- trigonal CaSiTeO6(0001) surface (space group P-31c, #163): r2SCAN meta-GGA E_surf 1.15 J/m2
- orthorhombic Ba6Ag2Zn(021) surface (space group Fmmm, #69): r²SCAN+rVV10 E_surf 0.52 J/m2
- TlNbSe3 (space group Cmc21), (010) surface: r²SCAN+rVV10 E_surf 0.22 J/m2
- GdMnCu4 (space group F-43m), (211) surface: r2SCAN meta-GGA E_surf 1.51 J/m2
- In4Se5 (space group I4/m), (001) surface: r2SCAN meta-GGA E_surf 0.26 J/m2
- Sr6Ge3N4 (space group Ccce), (100) surface: GGA-PBEsol E_surf 0.37 J/m2
- rhombohedral TiTaRe2(10-11) surface (space group R-3m, #166): r2SCAN meta-GGA E_surf 3.55 J/m2
- monoclinic Lu5Pb3Ge(110) surface (space group C2/m, #12): r2SCAN meta-GGA E_surf 1.15 J/m2
- C40 TaSi2 (space group P6222), (21-31) surface: r²SCAN+rVV10 E_surf 2.55 J/m2
- orthorhombic RuIr2ZnGa2Ge2(112) surface (space group Pnna, #52): r2SCAN meta-GGA E_surf 1.69 J/m2
- tetragonal Li5Cd4SnSb3(111) surface (space group P-42m, #111): r2SCAN meta-GGA E_surf 0.38 J/m2
- trigonal Pb4La4Ti7O24(10-12) surface (space group P3, #143): r2SCAN meta-GGA E_surf 1.01 J/m2
- CsZnInAs2 (space group Pnma), (010) surface: r²SCAN+rVV10 E_surf 0.54 J/m2
- orthorhombic Ti4NbC3N2(001) surface (space group Immm, #71): r2SCAN meta-GGA E_surf 1.62 J/m2
- rhombohedral In3Al2BiSb4(10-14) surface (space group R3m, #160): r²SCAN+rVV10 E_surf 0.71 J/m2
- tetragonal Ta13Nb2(210) surface (space group P42/mnm, #136): GGA-PBEsol E_surf 2.83 J/m2
- NaZn2AlTe4 (space group I-42m), (102) surface: r²SCAN+rVV10 E_surf 0.38 J/m2
- imiterite (Ag2HgS2) (space group P21/c), (011) surface: r2SCAN meta-GGA E_surf 0.29 J/m2
- hexagonal KBeAs(11-22) surface (space group P63/mmc, #194): r²SCAN+rVV10 E_surf 0.69 J/m2
- Si2(CN2)N2 (space group Aea2), (110) surface: r2SCAN meta-GGA (remark: perhaps lowered by a distortion) E_surf 1.47 J/m2
- cubic TaZn3(211) surface (space group Pm-3m, #221): r2SCAN meta-GGA E_surf 2.26 J/m2
- trigonal K3BaCoHf4O12(0001) surface (space group P3m1, #156): r²SCAN+rVV10 (remark: may be polar) E_surf 1.02 J/m2
- hexagonal TaC(10-12) surface (space group P63/mmc, #194): r2SCAN meta-GGA E_surf 2.68 J/m2 [experimental value: TaC (phase not stated): mean surface energy = 1.29 J/m² (1373 K)]
- double perovskite K2NaAlH6(210) surface: r²SCAN+rVV10 E_surf 0.57 J/m2
- orthorhombic LiVO3(102) surface (space group Pbcn, #60): r2SCAN meta-GGA (remark: perhaps lowered by a distortion) E_surf 0.59 J/m2
- BaSrOs2Ir2B4 (space group P-4m2), (001) surface: r2SCAN meta-GGA E_surf 0.79 J/m2
- Po2Te3 (space group P3121), (11-21) surface: r²SCAN+rVV10 E_surf 0.33 J/m2
- tetragonal ScCu2Si2(103) surface (space group I4/mmm, #139): r2SCAN meta-GGA E_surf 1.42 J/m2
- wurtzite CdSe(10-10) surface (space group P63mc, #186): r2SCAN meta-GGA E_surf 0.33 J/m2
- monoclinic MgZnSe4(010) surface (space group P21/c, #14): r²SCAN+rVV10 E_surf 0.45 J/m2
- tetragonal HgBe3Te4(110) surface (space group I-42m, #121): r²SCAN+rVV10 E_surf 0.46 J/m2
- Al4B6O15 (space group R3), (3-1-21) surface: r2SCAN meta-GGA E_surf 1.05 J/m2